Calculated properties

crystal  symmetry  system  theory  remark  result
SnZnSeTe  P63mc  -  rVV10  -  stiffness matrix element C13 11.88 GPa; stiffness matrix element C33 36.24 GPa; stiffness matrix element C44 5.10 GPa; VRH Poisson's ratio 0.311
ordered AuN2Te0.5Se0.5  P1, No. 1  -  HSE06+D3(BJ)  -  average volume per atom 23.8 Å³ per atom
CoH6LiNa2  -  (110)-oriented film, t ≈ 7 Å, outermost H atoms replaced with F  r2SCAN  -  calculated direct gap E_g,dir 2.013 eV
Rh5In6  Immm  (001) surface, 6.8 Å film  HSEsol  -  calculated band-gap energy 0.00 eV
As5GaIn6N2  Cm, No. 8  Sn_In defect (site 2 of 6), sublattice concentration 1/18  r2SCAN  -  electronic DOS in a window of about ±0.4 eV centered on the Fermi energy 0.081 states/eV per atom
CuLaPdSn2  P21/m, No. 11  (100) facet, 9.1 Å thick layer  PET-OMat-S (machine-learned potential)  -  surface formation energy 0.86 J/m^2
Sr6RhSb2  -  (10-10) film, about 8 Å thick (on the ordered crystal's own axes), with Ba for the outermost Sr  r2SCAN  -  electronic DOS in a window of about ±0.2 eV centered on the Fermi energy 0.606 states/eV per atom
rock-salt chromium mononitride  -  Na_Cr defect, sublattice concentration 1/16  LDA  not the ground state  electronic DOS in a window of about ±0.4 eV centered on the Fermi energy 1.051 states/eV per atom; spin polarization near E_F 37.46 %; maximum atom-resolved spin moment 1.580 Bohr magnetons